First-principles data

According to HISS, the complex formed by a H interstitial and a substitutional F impurity at the O site in baddeleyite-type hafnium oxide (O site, CN = 4 (Hf), d_avg = 2.20 Å, M = 1 μB (q = -1), 0 μB (q = -2), metastable at q = -1) (remark: it has rearranged away from the named sites; one charge is never the lowest (negative U); such values missed their lab check) has a vertical photoionization energy (electron release from charge -2) of 1.66 eV.